First-principles data

amorphous In-Ga-Zn-O (In:Ga:Zn = 1:4:1), O atom (bonded to 3 Ga; 2.95 Å from the defect) at interstitial H (charge +1; as a hydroxyl; nearest metals Ga at 2.4 Å, Ga at 2.4 Å, Ga at 2.8 Å, Zn at 2.9 Å and Ga at 3.0 Å) by r²SCAN (remark: not checked against measurements; a learned potential made the glass; without the cell's charged background, about 0.2 eV higher per unit of positive charge; with the core hole its sign may differ) -> initial-state ΔBE(O 1s) vs. the O mean in the defect-free film 0.79 eV, O 1s binding energy shift in the initial-state approximation, relative to the same atom without the defect -0.09 eV